DFT results

1. Ga$_{2}$AlBN$_{4}$ (P3m1, trigonal), 4 GPa: HSE06@PBE calculated smallest direct gap 4.548 eV
2. K$_{3}$Br$_{2}$I (P$\bar{6}$m2, hexagonal): HSE06@PBE calculated smallest direct gap 4.476 eV